DFT results

## non-crystalline Ga-Zn oxide of metal composition Ga:Zn = 1:5, Zn atom (bonded to 4 O at 1.91 to 2.04 Å), non-defective cell, melt-quench realization 2
HSE06 on r2SCAN geometries results
remark: such values missed their lab check; a learned potential made the glass
⁶⁷Zn quadrupolar coupling constant C_Q: 24.0 MHz

## a-InGaZnO4 at a low density of 5.53 g/cm³, Zn atom (bonded to 4 O at 1.91 to 2.09 Å), non-defective cell, melt-quench realization 8
r2SCAN with semicore states results
remark: such values missed their lab check; a learned potential made the glass
⁶⁷Zn quadrupolar coupling constant C_Q: 20.4 MHz

## a-InGaZnO (In:Ga:Zn = 1:3:6), Zn atom (neighbours O at 1.90, 1.93, 2.10 and 2.19 Å; nearest metal Zn at 2.66 Å; 3.9 Å from the defect) at interstitial H (charge +1; as a hydroxyl; nearest metals Zn at 2.5 Å, In at 2.5 Å, Zn at 2.8 Å, In at 2.8 Å and Zn at 2.8 Å)
LAK on r2SCAN geometries results
remark: such values missed their lab check; a learned potential made the glass
⁶⁷Zn quadrupolar coupling constant C_Q: -32.9 MHz
EFG asymmetry parameter η: 0.44

## amorphous In-Zn oxide (In:Zn = 1:3), Zn atom (bonded to 5 O; to 4 O without the defect; 2.45 Å from the defect) at interstitial H (charge -1; as a hydroxyl; nearest metals Zn at 2.3 Å, Zn at 2.4 Å, In at 2.7 Å, Zn at 2.7 Å and Zn at 2.8 Å)
r²SCAN results
remark: such values missed their lab check; a learned potential made the glass; it may ionize in a larger cell; metals trap two of the electrons, and in HSE06 such forms are almost never as stable as charge +1; the sign means little, as η is near 1
⁶⁷Zn quadrupolar coupling constant C_Q: 15.0 MHz
EFG asymmetry parameter η: 0.97

## non-crystalline Ga-Zn oxide of metal composition Ga:Zn = 1:1, Zn atom (bonded to 5 O; 3.31 Å from the defect) at an O vacancy holding two H (charge 0; as two H on metals; the missing O was bonded to 2 Ga and 2 Zn; nearest metals Ga at 1.9 Å, Zn at 2.3 Å, Zn at 2.7 Å, Zn at 3.0 Å and Ga at 3.0 Å)
r²SCAN results
remark: such values missed their lab check; a learned potential made the glass
⁶⁷Zn quadrupolar coupling constant C_Q: -13.6 MHz
EFG asymmetry parameter η: 0.30